DFT results

Calculations on a (100)-oriented surface of monoclinic WP2 (d_slab = 14.8 Å) with PW91 (remark: doubtful: it includes the strain energy of another functional's geometry) yield a surface energy of 1.55 J/m².
Calculations on a (11-20)-oriented surface of trigonal intermetallic Co2Pd (P-3m1) (d_slab = 6.6 Å) with MEAM (force field) yield a surface energy of 2.07 J/m².